{"formula": "rhombohedral YBrF2", "sg": "R-3m, rhombohedral", "xc": "r2SCAN+rVV10", "magnetic moment [μB per atom]": 0.0}
{"formula": "tetragonal CaRh2Si2", "sg": "I4/mmm, tetragonal", "xc": "r2SCAN", "enthalpy of formation [eV atom⁻¹]": -1.0}
{"formula": "As8O13", "sg": "R3m", "xc": "r2SCAN", "crystal density [g/cm3]": 3.78, "decomposition energy (negative if stable) [meV atom⁻¹]": 16, "cohesive energy of the solid [eV atom⁻¹]": 4.09}
{"formula": "orthorhombic silver copper sulfide", "sg": "Cmcm, orthorhombic", "xc": "r2SCAN, averaged at 300 K", "direction-averaged hole mass [m0]": 0.52}